{"compound": "Ca3GaN3", "space_group": "P63/m", "system": "(0001) facet", "method": "r²SCAN", "surface energy [J/m2]": 0.67}
{"compound": "AgCrHfS4", "space_group": "Imma", "system": "(110) facet", "method": "r²SCAN", "surface energy [J/m2]": 0.63}
{"compound": "klockmannite CuSe", "system": "(11-20) facet", "method": "r²SCAN", "remark": "perhaps lowered by a distortion", "surface energy [J/m2]": 0.36}
{"compound": "FeSiSm", "space_group": "P4/nmm", "system": "(001) facet", "method": "r²SCAN", "surface energy [J/m2]": 0.70}
{"compound": "perovskite-type CdO3V", "system": "(111) facet", "method": "r²SCAN", "surface energy [J/m2]": 0.89}
{"compound": "C2TiZr2", "space_group": "C2/m", "system": "(101) facet", "method": "r²SCAN", "surface energy [J/m2]": 1.95}
{"compound": "Zr6CoBi2", "space_group": "P-62m", "system": "(11-20) surface, no spin", "method": "r²SCAN", "surface energy [J/m2]": 1.36}
{"compound": "B4Fe4Pr", "space_group": "P42/n", "system": "(100) facet", "method": "r²SCAN", "surface energy [J/m2]": 2.01}
{"compound": "Rh9Si5Y4", "space_group": "R-3m", "system": "(01-18) facet", "method": "r²SCAN", "surface energy [J/m2]": 1.86}
{"compound": "Th2CN", "space_group": "P4/mmm", "system": "(110) surface", "method": "r²SCAN", "surface energy [J/m2]": 0.98}
{"compound": "AsLuO4", "space_group": "I41/amd", "system": "(100) facet", "method": "r²SCAN", "surface energy [J/m2]": 0.74}
{"compound": "S2Se3Y6", "space_group": "R-3m", "system": "(01-18) facet", "method": "r²SCAN", "remark": "perhaps lowered by a distortion", "surface energy [J/m2]": 0.75}
{"compound": "Al3Pd2Y", "space_group": "P6/mmm", "system": "(11-20) facet", "method": "r²SCAN", "surface energy [J/m2]": 1.58}
{"compound": "Sr5La6Nb4O24", "space_group": "I41/a", "system": "(112) surface", "method": "r²SCAN", "surface energy [J/m2]": 1.04}
{"compound": "AlMnY", "space_group": "Imma", "system": "(013) facet", "method": "r²SCAN", "surface energy [J/m2]": 1.38}
{"compound": "Br4Rb2Sr", "space_group": "Pbam", "system": "(021) facet", "method": "r2SCAN+rVV10", "surface energy [J/m2]": 0.32}